Computed values

r2SCAN+rVV10 predicts that LaNbV2Se5 [P21] has a crystal density of 6.22 g/cm³, an energy above the convex hull of competing phases of 62 meV/atom and a cohesive energy E_c of 5.20 eV/atom.

r²SCAN gives Cu4SnTe4 [C2/m] a crystal density of 6.64 g/cm³, an energy above the convex hull of competing phases of 37 meV/atom, a cohesive energy E_c of 3.22 eV/atom and a density of states at the Fermi energy of 0.46 per eV per atom.

r²SCAN predicts that potassium tetrahydrogallate (KGaH4) [Pnma] has a crystal density of 2.11 g/cm³, an energy above the convex hull of competing phases of -51 meV/atom and a cohesive energy E_c of 2.43 eV/atom.

r2SCAN+U predicts that NiCoO2 [Pnnm] has a crystal density of 6.55 g/cm³.

r2SCAN+rVV10 gives FePdSnGeS4 [P1] a crystal density of 4.32 g/cm³, an energy above the convex hull of competing phases of 219 meV/atom and a cohesive energy E_c of 3.97 eV/atom.

r2SCAN+rVV10 gives CaLa2ZrSe6 [Pnnm] a crystal density of 5.65 g/cm³, an energy above the convex hull of competing phases of 41 meV/atom and a cohesive energy E_c of 5.40 eV/atom.

r²SCAN predicts that chromium(VI) oxide (CrO3) [Ama2] has a crystal density of 2.82 g/cm³, an energy above the convex hull of competing phases of 38 meV/atom and a cohesive energy E_c of 4.64 eV/atom. In experiments on CrO3 (Ama2), the density is 2.81 g/cm³ (orthorhombic) and the cohesive energy is 1733.6 kJ/mol, or 4.4919 eV per atom (298.15 K, atomisation enthalpy at 298 K).

r²SCAN gives Fe4NiPt2 [I4/mmm] a crystal density of 12.29 g/cm³, an energy above the convex hull of competing phases of 63 meV/atom, a cohesive energy E_c of 5.14 eV/atom and a density of states at the Fermi energy of 0.65 per eV per atom.